At the one-shot HSE06 on r2SCAN+rVV10 orbitals and geometries level, an unsupported (100) nanosheet comprising 8 cationic layers of t-HfO₂ (P42/nmc) (indices referred to a 3.6 × 3.6 × 5.2 Å cell, 1 × (2 N substituting for 3 O) per 37 Å² surface cell on each side) (remark: not checked against measurements) shows a parent-crystal ΔE vs. bulk monoclinic (P21/c) of 155.5 meV per cation. At the HSE06 on r2SCAN+rVV10 geometries level, an unsupported (112) nanosheet comprising 4 cationic layers of t-ZrO₂ (P42/nmc) (Miller indices referred to a 3.6 × 3.6 × 5.2 Å cell, clean surface) (remark: not checked against measurements) shows a parent-crystal ΔE vs. bulk monoclinic (P21/c) of 95.3 meV per cation. At the HSE06 on r2SCAN+rVV10 geometries level, a free-standing (100) film of 4 cation layers cut from polar orthorhombic (Pca21) Hf0.5Zr0.5O2 (polar axis c, Hf and Zr in alternate planes, bare) (remark: not checked against measurements) shows a parent-crystal ΔE vs. bulk monoclinic (P21/c) of 66.5 meV per cation.